compound	symmetry	case	theory	electron work function [eV]
tetragonal ScFeC2	P4/nmm	(100) facet, 9.9 Å film	MGGAC	3.68
tetragonal RhGa4	P-42_1c	(101) facet, 7.9 Å film	LDA	4.12
monoclinic Ca4PdIn	C2/c	(001) facet, 8.4 Å film	r2SCAN+SOC	2.87
tetragonal Ti2VGe2	P4/mbm	(101) facet, 9.3 Å film	rev-vdW-DF2	3.97
Sc2Ni2Zn	-	(010) film, about 8 Å thick (on the ordered crystal's own axes), with Co for the outermost Ni	HISS	3.59
hexagonal Mg3PtGa3Ge2	P-62m	(10-10) facet, 5.8 Å film	BEEF-vdW	4.33
Ca3Ir2Zn3	Cmcm	(001) surface, 7.4 Å film	HSE06	3.77
LaNiGe	P63/mmc	(11-20) surface, 4.1 Å film	LDA	3.81
monoclinic BaUTe4	C2/m	(100) facet, 6.1 Å film	PBEsol+SOC	4.09
monoclinic BaPd8P2	C2/m	(001) facet, 15.0 Å film	r²SCAN	4.72
tetragonal TiRu5Si4	P4/mmm	(101) facet, 11.5 Å film	r2SCAN+D3(BJ)-ATM	4.31
rhombohedral Ir4Rh	R-3m	(10-11) facet, 4.7 Å film	HSE06	5.36
orthorhombic ZrTiSi4	Pmma	(100) facet, 3.6 Å film	r2SCAN+D3(BJ)	4.29
tetragonal VMoRu	P4/nmm	(110) facet, 8.5 Å film	SOGGA	4.65
Ag2CuAl4	Imm2	(110) surface, 11.3 Å film	HSE06	4.30
trigonal AsTe2	P-3m1	(0001) facet, 10.9 Å film	r²SCAN	5.29
tetragonal BaMn2Ge2	I4/mmm	(100) facet, 4.0 Å film	HSEsol	3.03
tetragonal La3Co2Si2N3	I4/mmm	(100) facet, 5.7 Å film	r²SCAN	2.93
hexagonal Nb4AlC2As	P-6m2	(11-20) facet, 8.0 Å film	PBEsol	3.82
tetragonal NbRu3	I4/mmm	(100) facet, 5.8 Å film	r2SCAN+SOC	4.55
cubic Cs2NaTiBr6	Fm-3m	(110) facet, 15.4 Å film	PBEsol	4.06
RhSb	-	(001) slab, about 10 Å thick	LDA	4.87
LiBa2RuO6	Fm-3m	(110) surface, 8.5 Å film	optB88-vdW	4.79
Sc5HfZn6	-	(010) film, about 14 Å thick ({110} on the underlying cubic axes), with Y for the outermost Sc	HSE06	3.22
RbMnSe2	I-4m2	(100) surface, 3.9 Å film	N12	4.04
tetragonal Rh2In2Sn	P4/mbm	(100) facet, 3.5 Å film	r²SCAN	4.21
rhombohedral PtAu3	R-3m	(11-20) facet, 7.1 Å film	HSE06	4.99
hexagonal Co4Ni3	P6_3/m	(0001) facet, 9.9 Å film	r²SCAN	4.98
Hf4TiC5	-	(100) slab, about 7 Å thick ({310} on the underlying cubic axes), with Ge for the outermost C	SOGGA	3.77
hexagonal La3Pd2CuIn3	P-62m	(10-10) facet, 6.6 Å film	PBEsol	2.75
Au4Cu4Ge	I4/mmm	(001) surface, 5.7 Å film	HSE06	4.56
cubic CoNiAs	F-43m	(110) facet, 3.8 Å film	LDA	5.03